DFT results

With transition-state theory on r2SCAN+rVV10, we obtain for trimethylaluminium adsorbed on a full inhibitor layer of (dimethylamino)trimethylsilane (bound by SiMe3(NMe2) + H* → SiC3H9* + C2H7N; 2.8 per nm²), less one molecule per cell, on a-SiO₂ (4.1 OH/nm²) (1.45 nm² cell) (remark: not checked against measurements; one patch of a glass that a learned potential made; the slab has a lower form; with estimated vibrations) an Arrhenius activation energy of molecular desorption at 250 °C of 0.91 eV, a log10 of the pre-exponential factor for molecular desorption in s⁻¹ at 250 °C of 19.2, a log10(k_des/s⁻¹) for molecular desorption at 150 °C of 8.3, a log10(k_des/s⁻¹) for molecular desorption at 250 °C of 10.4 and a log10(k_des/s⁻¹) for molecular desorption at 350 °C of 11.8.